Simulation summary

Electrons in KYGeS4 (space group P21) was studied in HSE06 + spin-orbit coupling, where its S (600 K, doping 1e+18 cm⁻³) equals -679 μV/K, its S (600 K, doping 1e+19 cm⁻³) equals -481 μV/K, its S (600 K, doping 1e+20 cm⁻³) equals -285 μV/K and its S (600 K, doping 1e+21 cm⁻³) equals -97 μV/K.
Within r2SCAN + spin-orbit coupling, holes in SnI₂ (space group C2/m) is found to have a S (600 K, doping 1e+18 cm⁻³) of 629 μV/K, a S (600 K, doping 1e+19 cm⁻³) of 432 μV/K, a S (600 K, doping 1e+20 cm⁻³) of 243 μV/K and a S (600 K, doping 1e+21 cm⁻³) of 85 μV/K.